Calculated properties

r²SCAN run on Mo₂TaTi (space group F4̄3m, No. 216) finished: electron-phonon resistivity at 300 K = 13 μΩ·cm
r²SCAN run on InGaPAs (space group Pmm2) finished: formation energy from the elements = -0.4 eV/atom
r²SCAN run on YMg₆Ca (space group P6̄m2, No. 187) finished: calculated energy gap = 0.0 eV
rVV10 run on PtRbF₆ (space group R3̄m, No. 166) finished: calculated energy gap = 0.0 eV
PBEsol run on AlMn (space group P4/mmm, No. 123), at a pressure of 15 GPa finished: magnetization M = 0.9 μB/atom
HSE06 run on Ba3SrN4I2 (space group P1) finished: DOS near E_F (about ±0.2 eV) = 0.155 states/eV per atom
PBEsol run on AlInMgSe₃S (space group P1, No. 1) finished: formation energy from the elements = -0.9 eV/atom
TM run on NbPd2 (space group I4/mmm) finished: formation energy from the elements = -0.4 eV/atom